* α-cristobalite SiO2(101) surface with 4.9 single silanol groups per nm², band of the O-H stretch of weakly hydrogen-bonded OH bonded to Si (4 modes per cell) at the reacting site before the step O-MoOCl3* + H → O-MoOCl2* + HCl (earlier: MoOCl4 binds at O-H and loses Cl as HCl), supercell cross-section 1.6 nm²: r2SCAN+rVV10 (remark: such values missed their lab check in r2SCAN+rVV10) intensity-weighted band center in the harmonic approximation 3757 cm-1, harmonic freq. (deuterated, H → D) 2736 cm-1